Computed values

* L12 Mn3Sb (Pm-3m, no. 221), (111) face, t_film = 6.5 Å: DFT (LDA) calculated band gap 0.00 eV
* CoCuInBi (Pmc21), (010) surface, 16.4 Å film: HISS calculated band gap 0.00 eV